Simulation summary

Formula & System & Method & Remark & Transition level above valence band of amorphous In3GaZn2O8 (0/-1) [eV] \\
\hline
oxygen vacancy with incorporated nitrogen near the interface between amorphous HfO$_{2}$ and the amorphous In$_{3}$GaZn$_{2}$O$_{8}$ beneath it & d$_{int}$ = 6.4 Å (in a-In$_{3}$GaZn$_{2}$O$_{8}$, from interface #1) & HISS & one site in one model; a metastable level in HSE06; the glass itself may hold the carrier; the same calculation in HSE06 missed its lab check & 2.39 \\